First-principles data

Within DFT-r2SCAN, CaPd7 (P63/mmc) is found to have a density of 10.31 g/cm^3, an energy relative to competing phases of 12 meV atom⁻¹, a cohesion energy of 4.12 eV per atom and a N(E_F) of 1.26 per eV per atom.

Within DFT-r2SCAN, ordered Sn0.5Ge0.5Te (P21/c) is found to have a density of 5.83 g/cm^3, an energy relative to competing phases of 40 meV atom⁻¹ and a cohesion energy of 3.05 eV per atom.

Ir2O7Sc2 (Fd-3m) was studied in DFT-r2SCAN, where its density equals 8.14 g/cm^3, its energy relative to competing phases equals 87 meV atom⁻¹, its cohesion energy equals 6.02 eV per atom and its N(E_F) equals 0.23 per eV per atom.

Ce2O9Sr6 (C2/m) was studied in DFT-r2SCAN, where its density equals 5.46 g/cm^3, its energy relative to competing phases equals 26 meV atom⁻¹ and its cohesion energy equals 5.75 eV per atom.

Within r²SCAN+rVV10, AsIrSe (P21) is found to have a density of 10.88 g/cm^3, an energy relative to competing phases of 19 meV atom⁻¹ and a cohesion energy of 5.04 eV per atom. When AsIrSe (pyrite type, Pa-3) is measured, the density is 10.97 g/cm³ (298 K, X-ray density).

Within DFT-r2SCAN, Ir2TaMo3N3 (P63mc) is found to have a density of 13.98 g/cm^3, an energy relative to competing phases of 194 meV atom⁻¹, a cohesion energy of 6.43 eV per atom and a N(E_F) of 0.50 per eV per atom.

BeGaAlSiN4 (Pc) was studied in DFT-r2SCAN, where its density equals 4.13 g/cm^3, its energy relative to competing phases equals 17 meV atom⁻¹ and its cohesion energy equals 5.51 eV per atom.

AlSe (P-62c) was studied in r²SCAN+rVV10, where its density equals 3.42 g/cm^3, its energy relative to competing phases equals 19 meV atom⁻¹ and its cohesion energy equals 4.03 eV per atom.